DFT results

1. Cd$_{17}$Ge$_{2}$Te$_{17}$ (No. 25), gap: HSE06, wavelength: 589, thickness: 500: r2SCAN with spin-orbit coupling, by independent particles and with the shift to HSE06's gap, where absorption reaches 1 per μm photon energy at which absorption reaches 1 per μm with spin-orbit coupling 0.81 eV